Computed values

crystal & space group & case & method & remark & result \\
\hline
Cd$_4$HgZnTe$_6$ & R3 & neutral Hg$_{\mathrm{Te}}$ center (next to 3 Cd and 1 Zn), 24-atom supercell, referenced to the pure elements & DFT-LDA & doubtful: it includes the strain energy of another functional's geometry & formation energy E$_f$ 2.5 eV \\
MgSb$_2$F$_8$ & C2/m & nanosheet, thickness 1 layer & rVV10 & doubtful & effective mass of electrons 4.15 m_e \\